[r2SCAN meta-GGA] amorphous InGaZnO4 cooled from the melt at 3 K/ps, 10 O atoms (those within 4 Å of the defect) at an O vacancy (charge 0; the missing O was bonded to 1 In, 1 Ga and 2 Zn; nearest metals Ga at 1.5 Å, Zn at 1.5 Å, In at 2.2 Å, Zn at 2.5 Å and Zn at 3.6 Å) (remark: not checked against measurements; a learned potential made the glass): average initial-state O 1s core-level binding energy shift relative to the same atoms in the defect-free structure = 0.04 eV